Simulation summary

According to MACE-MPA-0+D3(BJ) (machine-learned potential), an isolated sheet of delta-gallium selenide [P63mc] (2L) has a cleavage energy E_cl of 0.34 J/m².

At the rev-vdW-DF2 level, an isolated sheet of tin monoxide [Pmn21] (2L) shows a cleavage energy E_cl of 0.31 J/m².